According to r2SCAN, La2Pd6Zn [P-3m1] has an average La Bader charge of 1.57 e, an average Pd Bader charge of -0.57 e and an average Zn Bader charge of 0.27 e. According to r2SCAN, Ba$_{2}$In$_{5}$Sn$_{3}$ [Ibam] has an average Ba Bader charge of 1.31 e, an average In Bader charge of -0.19 e and an average Sn Bader charge of -0.56 e. According to r2SCAN, MnRh$_{5}$Al$_{4}$ [P4/mmm] has an average Mn Bader charge of 0.82 e, an average Rh Bader charge of -1.83 e and an average Al Bader charge of 2.08 e. At the r2SCAN level, Sc4C2As [Cmcm] shows an average Sc Bader charge of 1.61 e, an average C Bader charge of -2.23 e and an average As Bader charge of -1.89 e. According to r2SCAN, K$_{4}$P$_{2}$O$_{7}$ [P6$_{3}$/mmc] has an average K Bader charge of 0.88 e, an average P Bader charge of 3.86 e and an average O Bader charge of -1.61 e. According to r2SCAN+rVV10, C$_{16}$H$_{12}$BrNO [P$\bar{1}$] has an average C Bader charge of 0.10 e, an average H Bader charge of 0.10 e, an average O Bader charge of -1.25 e, an average N Bader charge of -1.37 e and an average Br Bader charge of -0.10 e. According to r2SCAN, LiZr2(AsO4)3 [R-3c] has an average Li Bader charge of 0.94 e, an average Zr Bader charge of 2.79 e, an average As Bader charge of 2.93 e and an average O Bader charge of -1.27 e. At the r2SCAN+rVV10 level, CsAuPuSe$_{3}$ [Cmcm] shows an average Cs Bader charge of 0.80 e, an average Au Bader charge of -0.14 e, an average Pu Bader charge of 1.79 e and an average Se Bader charge of -0.82 e. According to r2SCAN, Ni$_{14}$CuAl [Amm2] has an average Ni Bader charge of -0.13 e, an average Cu Bader charge of -0.25 e and an average Al Bader charge of 2.05 e. According to r2SCAN, CaPdAs2 [Cmcm] has an average Ca Bader charge of 1.44 e, an average Pd Bader charge of -0.36 e and an average As Bader charge of -0.54 e. At the r2SCAN level, Ti5NbIn4 [P4/mmm] shows an average Ti Bader charge of 0.88 e, an average Nb Bader charge of -0.61 e and an average In Bader charge of -0.95 e. At the r2SCAN level, TiNb2B2 [P4/mbm] shows an average Ti Bader charge of 1.11 e, an average Nb Bader charge of 0.84 e and an average B Bader charge of -1.39 e. According to r2SCAN+rVV10, C$_{20}$H$_{34}$N$_{4}$O$_{4}$S$_{2}$ [P$\bar{1}$] has an average C Bader charge of 0.31 e, an average H Bader charge of 0.11 e, an average O Bader charge of -1.27 e, an average N Bader charge of -1.33 e and an average S Bader charge of 0.21 e. At the r2SCAN level, Mg2Zn3Ga2 [C2/m] shows an average Mg Bader charge of 1.56 e, an average Zn Bader charge of -0.29 e and an average Ga Bader charge of -1.12 e. At the r2SCAN+U+rVV10 level, Tl$_{3}$Cu$_{2}$PdBr$_{8}$ [P$\bar{3}$m1] shows an average Tl Bader charge of 0.75 e, an average Cu Bader charge of 0.60 e, an average Pd Bader charge of 0.58 e and an average Br Bader charge of -0.50 e. According to r2SCAN+rVV10, K2Y2HfTe6 [C2/m] has an average K Bader charge of 0.80 e, an average Y Bader charge of 1.86 e, an average Hf Bader charge of 1.92 e and an average Te Bader charge of -1.21 e.